compound; space group; system; method; remark; result
MnPtRhPd6; Cm; -; LDA; not the ground state; "density of states within about 0.4 eV of the Fermi energy 1.396 states/eV per atom; electron spin polarization in an energy window around EF 16.52 %; largest atomic spin magnetic moment 3.615 Bohr magnetons"
La3InGe; Fmmm; (110) surface, 8.7 Å film; PBEsol; -; work function φ 3.12 eV
iron bismuth tin oxide (FeBi2SnO6); P21/c; (010) facet, thickness t = 9.0 Å; HSE12s; -; largest atomic spin magnetic moment 3.566 Bohr magnetons
Nb-Ir-Co compound Nb2Ir3Co3; Amm2; -; r²SCAN; -; "density of states within about 0.4 eV of the Fermi energy 0.819 states/eV per atom; electron spin polarization in an energy window around EF -44.00 %; largest atomic spin magnetic moment 1.382 Bohr magnetons"